First-principles data

MoS4V, neutral sulfur vacancy (next to 1 Mo and 2 V) in a sheet, 36-atom cell by N12 -> DOS near E_F (about ±0.4 eV) 0.436 states/eV per atom
bcc vanadium, arsenic on a lattice site, 1 in 32 by DFT (r2SCAN) -> DOS near E_F (about ±0.4 eV) 1.464 states/eV per atom
niobium subcarbide (Nb2C) (P-3m1), silicon dopant on a carbon site, 1 in 9 by DFT (r2SCAN) -> DOS near E_F (about ±0.4 eV) 0.472 states/eV per atom
Ag3Mg3Pd2 (P-62m), cadmium dopant on a magnesium site, 1 in 9 by r²SCAN+rVV10 -> DOS near E_F (about ±0.4 eV) 0.311 states/eV per atom